Calculations on an O atom (bonded to 3 In at 2.04 to 2.13 Å) (the higher in coupling of 2 such) in reduced-density amorphous InGaZnO$_{4}$ (ρ = 4.75 g cm⁻³) (defect-free, melt-quenched sample 4) with HSE06 on r2SCAN geometries (remark: such values missed their lab check; a learned potential made the glass) yield an electric quadrupole coupling constant C_Q of the O-17 nucleus of 5.47 MHz.